First-principles data

We ran DFT (r2SCAN) on layered perovskite TiLaKO4 (300 K) and found that its κ_ph ∥ a is 5.0 W/(m K), its b-axis lattice thermal conductivity is 5.0 W/(m K) and its c-axis phonon thermal conductivity k_ph is 1.7 W/(m K). When MoYbO4Cl (#2) (600 K) is calculated with DFT (r2SCAN), the lattice heat conductivity is 1.4 W/(m K), the isotopically pure lattice thermal conductivity is 1.4 W/(m K), the lattice thermal conductivity including grain-boundary scattering (100 nm grains) is 1.2 W/(m K), the lattice thermal diffusivity is 0.62 mm²/s, the ρc_v is 2.26 MJ/(m³ K) and the C_v-weighted anharmonic phonon linewidth as % of frequency is 6.6. When Nb2CP MAX phase is calculated with DFT (r2SCAN), the maximum phonon energy is 76 meV. When Zn2SiTe4 (#121) is calculated with r2SCAN+rVV10, the vibrational Helmholtz energy A_vib at 50 K is 26 meV/atom, the vibrational Helmholtz energy A_vib at 100 K is 20 meV/atom, the vibrational Helmholtz energy A_vib at 200 K is -5 meV/atom, the vibrational Helmholtz energy A_vib at 298 K is -41 meV/atom, the vibrational Helmholtz energy A_vib at 600 K is -194 meV/atom and the vibrational Helmholtz energy A_vib at 1000 K is -456 meV/atom. We ran HSE06 + SOC on holes in Zr3TiS8 (R-3m) and found that its thermopower at 300 K for a doping level of 1e+18 cm⁻³ is 610 μV K⁻¹, its thermopower at 300 K for a doping level of 1e+19 cm⁻³ is 412 μV K⁻¹, its thermopower at 300 K for a doping level of 1e+20 cm⁻³ is 216 μV K⁻¹ and its thermopower at 300 K for a doping level of 1e+21 cm⁻³ is 61 μV K⁻¹. When coccinite (mercuric iodide) is calculated with r2SCAN + SOC, the intrinsic carrier density at 600 K is 1.7e+14 cm^-3 and the intrinsic carrier density at 900 K is 1.9e+16 cm^-3. When Ba2YAlO5 (P21/c) is calculated with DFT (r2SCAN), the mean on-site force constant Φ_ii of Ba is 100 N/m, the mean on-site force constant Φ_ii of Y is 251 N/m, the mean on-site force constant Φ_ii of Al is 444 N/m and the mean on-site force constant Φ_ii of O is 173 N/m. We ran HSE06 + SOC on holes in In2AgSbTe2 (#36) and found that its maximum S²σ/τ at 300 K is 5.4 ×10¹⁰ W/(m K² s), its maximum S²σ/τ at 600 K is 13 ×10¹⁰ W/(m K² s) and its maximum S²σ/τ at 900 K is 20 ×10¹⁰ W/(m K² s). We ran DFT (r2SCAN) on the bismuth copper platinum oxide Bi2CuPtO6 (#14) (300 K) and found that its lattice heat conductivity is 5.6 W/(m K), its isotopically pure lattice thermal conductivity is 5.6 W/(m K), its lattice thermal conductivity including grain-boundary scattering (100 nm grains) is 3.6 W/(m K), its lattice thermal diffusivity is 2.2 mm²/s, its ρc_v is 2.58 MJ/(m³ K) and its C_v-weighted anharmonic phonon linewidth as % of frequency is 2.3. We ran DFT (r2SCAN) on AlVO4 (aluminum vanadate) (#2) and found that its vibrational Helmholtz energy A_vib at 50 K is 85 meV/atom, its vibrational Helmholtz energy A_vib at 100 K is 84 meV/atom, its vibrational Helmholtz energy A_vib at 200 K is 78 meV/atom, its vibrational Helmholtz energy A_vib at 298 K is 66 meV/atom, its vibrational Helmholtz energy A_vib at 600 K is -4 meV/atom and its vibrational Helmholtz energy A_vib at 1000 K is -149 meV/atom. We ran DFT (r2SCAN) on tetragonal lanthanum oxyfluoride (#129) and found that its largest phonon frequency in the Brillouin zone is 545 cm-1, its highest zone-centre LO frequency is 544 cm-1, its centroid of the phonon DOS is 251 cm-1, its Θ_D from the first moment of the phonon DOS is 481 K, its largest phonon band gap is 0 cm-1 and its zero-point energy (ZPE) is 46.7 meV/atom. When ScWN3 (P21/m) (at 600 K) is calculated with DFT (r2SCAN), the median group speed of heat-carrying modes in the direction of poorest heat conduction is 2.0 km/s and the median τ_ph (heat carriers, lowest-κ direction) is 10 ps. We ran DFT (r2SCAN) on HfTaP3O12 (#161) and found that its n_o is 1.721 and its n_c is 1.692. We ran r2SCAN and r2SCAN+rVV10 on Ag3NbSe2S2 (Cmm2) and found that its highest infrared-active longitudinal optical mode frequency is 396 cm-1. We ran r2SCAN + SOC on the tantalum nickel boride TaNiB2 (#62) (remark: The undoped crystal's own electrons and holes change the coefficient by 10 μV/K or more up to 10²¹ per cm³ at 300 K, up to 10²¹ at 600 K and up to 10²¹ at 900 K, and the second set's often at heavier doping and lower temperature too. Those values hang on the overlap, and on giving electrons and holes the same relaxation time. r2SCAN can close a real gap. HSE06 gives these bands no gap) and found that its intrinsic S_cc(300 K) is 10 μV K⁻¹, its intrinsic S_cc(600 K) is 12 μV K⁻¹ and its intrinsic S_cc(900 K) is 10 μV K⁻¹. When CuTa2O6 (P-1) (at 600 K) is calculated with DFT (r2SCAN), the cutoff frequency for 50% of the phonon heat transport is 64 cm-1 and the cutoff frequency for 90% of the phonon heat transport is 292 cm-1. We ran DFT (r2SCAN) on the Nb-Zn compound Nb6Zn7 (#166) and found that its vibrational Helmholtz energy A_vib at 50 K is 32 meV/atom, its vibrational Helmholtz energy A_vib at 100 K is 29 meV/atom, its vibrational Helmholtz energy A_vib at 200 K is 13 meV/atom, its vibrational Helmholtz energy A_vib at 298 K is -14 meV/atom, its vibrational Helmholtz energy A_vib at 600 K is -141 meV/atom and its vibrational Helmholtz energy A_vib at 1000 K is -369 meV/atom. When the lithium nickel tungsten oxide Li2NiW2O8 (#2) is calculated with r2SCAN+U, the Li RMS displacement per axis at 0 K is 0.085 Å, the Ni RMS displacement per axis at 0 K is 0.040 Å, the W RMS displacement per axis at 0 K is 0.027 Å and the O RMS displacement per axis at 0 K is 0.054 Å. We ran r2SCAN + SOC on electrons in AgCuCdSiS4 (I-4) and found that its maximum S²σ/τ at 300 K is 1.9 ×10¹⁰ W/(m K² s), its maximum S²σ/τ at 600 K is 5.1 ×10¹⁰ W/(m K² s) and its maximum S²σ/τ at 900 K is 9.2 ×10¹⁰ W/(m K² s). In the lab, CaTaO2N (Pnma) shows an optical gap of 2.4 eV (powder, diffuse reflectance onset). We ran DFT (r2SCAN) on CaTaO2N (calcium tantalum oxynitride) (#26) and found that its band gap energy E_g at T = 300 K (r2SCAN) is 1.65 eV. We ran DFT (r2SCAN) on GaCdON (#29) (600 K) and found that its cutoff frequency for 50% of the phonon heat transport is 54 cm-1 and its cutoff frequency for 90% of the phonon heat transport is 184 cm-1. We ran DFT (r2SCAN) on the Ti-Rh compound TiRh3 (#221) and found that its λ is 0.42, its partial λ of the lowest three phonon branches relative to λ_tot is 25 %, its superconducting T_c is 0.56 K, its superconducting critical temperature T_c (anisotropic calculation) is 0.64 K, its Tc (McMillan) is 0.62 K and its Allen–Dynes T_c is 0.63 K. When the barium strontium telluride Ba2SrTe3 (#164) (300 K) is calculated with r2SCAN+rVV10, the percentage ratio of third-order to harmonic forces under classical thermal sampling is 20, the percent of heat-carrying phonon scattering due to four-phonon processes is 16 and the tunnelling contribution as a percentage of thermal conductivity is 2. We ran DFT (r2SCAN) on the barium magnesium hydride Ba2Mg3H10 (#12) and found that its wavenumber ν̃ of the most intense IR line is 628 cm-1, its highest infrared intensity among the vibrational modes is 5264 km/mol, its infrared intensity sum is 31863 km/mol and its highest infrared-active longitudinal optical mode frequency is 1412 cm-1.